Simulation summary

Calculations on the reaction O-[C3H9Si]* + AlH3(NMe3) → O-AlH2(NMe3)* + [C3H9Si]H (AlH3(NMe3) = trihydrido(trimethylamine)aluminium) at a full inhibitor layer of (dimethylamino)trimethylsilane (bound by SiMe3(NMe2) + H* → SiC3H9* + C2H7N; 2.8 per nm²), less one molecule per cell, on amorphous SiO2 with 4.1 OH per 100 Å² of surface (1.45 nm² surface unit cell) with r2SCAN+rVV10 (remark: not checked against measurements; one patch of a glass that a learned potential made; the slab has a lower form) yield a reaction energy (from the separated reactants to the adsorbed products) of -0.95 eV and a reaction energy (from the separated reactants to the separated products) of -0.43 eV.
Calculations on the reaction O-H* + MoOCl4 → O-MoOCl3* + HCl on Si0.5Ge0.5(100), with OH on each dimer's Si and H on its Ge, on alternate sides of the row (1.22 nm² cell) with r2SCAN+rVV10 (remark: not checked against measurements; one random arrangement of the alloy) yield a reaction energy (from the separated reactants to the adsorbed products) of -1.05 eV, a reaction energy (from the separated reactants to the separated products) of -0.86 eV and a desorption energy of the gaseous product of 0.20 eV.
Calculations on the reaction Mo(cht)(CO)3 → Mo(cht)(CO)2* + CO (Mo(cht)(CO)3 = tricarbonyl(cycloheptatriene)molybdenum) on amorphous HfO2 with 6.7 OH per 100 Å² of surface (1.19 nm² surface unit cell) with r2SCAN+rVV10 (remark: not checked against measurements; one patch of a glass that a learned potential made) yield a reaction energy (from the separated reactants to the adsorbed products) of -0.12 eV, a reaction energy (from the separated reactants to the separated products) of 0.13 eV and a desorption energy of the gaseous product of 0.25 eV.
Calculations on the reaction Ru(C5H5)(CO)2* + H2 → RuH(C5H5)(CO)2* + H* (with that H on an atom that held the fragment) on β-Si3N4(0001) with 6.0 OH and 6.0 NH per nm², carrying the product of O-H* + RuCpEt(CO)2 → O-Ru(C5H5)(CO)2* + C2H6 (1.50 nm² surface unit cell) with ωB97M-V//r2SCAN+rVV10 (remark: not checked against measurements; a product has no bond to the surface, and might desorb; other bonds change too; the slab has a lower form) yield a reaction energy (from the separated reactants to the adsorbed products, with the surface annealed) of -0.87 eV.
Calculations on the reaction Ru(tmm)(CO)3 → Ru(tmm)(CO)2* + CO* (Ru(tmm)(CO)3 = tricarbonyl(trimethylenemethane)ruthenium) at a full inhibitor layer of 1-octanethiol (bound by OctSH → C8H17S* + ½ H2; 5.7 per nm²) on clean (0001) facet of Ru (1.57 nm² surface unit cell) with optB88-vdW//r2SCAN+rVV10 (remark: not checked against measurements; the inhibitors move aside, over an unknown barrier) yield a reaction energy (from the separated reactants to the adsorbed products) of 2.21 eV.
With r2SCAN+rVV10, we obtain for the reaction Ru(CO)3(tmm·H)* + H2 → RuH(CO)3(tmm·H)* + H* (with that H on an atom that held the fragment) on TiN(111), with a full layer of O in the places of the next N, and H on one O in three, carrying the product of O-H* + Ru(tmm)(CO)3 → O-Ru(CO)3(tmm·H)* (0.93 nm² cell) (remark: not checked against measurements; a product has no bond to the surface, and might desorb; other bonds change too; the precursor's own reaction is doubtful; the reference surface relaxed to a lower form) a reaction energy (from the separated reactants to the adsorbed products) of -0.35 eV.
With r2SCAN+rVV10, we obtain for the reaction Ta(NtBu)(NMe2)3 → Ta(NtBu)(NMe2)2* + NMe2* (Ta(NtBu)(NMe2)3 = (tert-butylimido)tris(dimethylamido)tantalum) at a full inhibitor layer of butanethiol (bound by BuSH → C4H9S* + ½ H2; 6.1 per nm²) on clean (111) facet of Cu (1.48 nm² surface unit cell) (remark: not checked against measurements; a product has no bond to the surface, and might desorb; a surface atom is drawn up, over an unknown barrier; includes a rearrangement of the surface) a reaction energy (from the separated reactants to the adsorbed products) of 1.79 eV.
With optB88-vdW//r2SCAN+rVV10, we obtain for the reaction Hf(NMe2)4 → C8H23HfN4* + H* (by C-H scission; Hf(NMe2)4 = tetrakis(dimethylamido)hafnium) at a full inhibitor layer of (tert-butyl)(dimethylamino)dimethylsilane (bound by SiMe2(tBu)(NMe2) → SiC8H20N* + ½ H2; 2.0 per nm²), less one molecule per cell, on clean (110) facet of W (1.48 nm² surface unit cell) (remark: not checked against measurements) a reaction energy (from the separated reactants to the adsorbed products) of -2.09 eV.
Calculations on the reaction O-H* + MoCl5 → O-MoCl4* + HCl at a full inhibitor layer of (dimethylamino)dimethyl(3,3,3-trifluoropropyl)silane (bound by SiMe2(C2H4CF3)(NMe2) + H* → SiC5H10F3* + C2H7N; 1.8 per nm²) on amorphous Al2O3 with 7.2 OH per 100 Å² of surface (1.11 nm² surface unit cell) with HSE06-D3(BJ)//r2SCAN+rVV10 (remark: not checked against measurements; one patch of a glass that a learned potential made; the slab has a lower form) yield a reaction energy (from the separated reactants to the adsorbed products) of -0.93 eV and a reaction energy (from the separated reactants to the separated products) of -0.53 eV.
Calculations on the reaction O-H* + Ru(tmm)(CO)3 → O-Ru(CO)3(tmm·H)* (Ru(tmm)(CO)3 = tricarbonyl(trimethylenemethane)ruthenium) at a full inhibitor layer of ethanol (bound by EtOH + OH* → C2H5O* + H2O; 3.4 per nm²), less one molecule per cell, on amorphous MoO3 with 4.1 OH per nm² (a model of molybdenum's native oxide) (1.46 nm² cell) with HSE06-D3(BJ)//r2SCAN+rVV10 (remark: not checked against measurements; one patch of a glass that a learned potential made) yield a reaction energy (from the separated reactants to the adsorbed products) of -1.04 eV.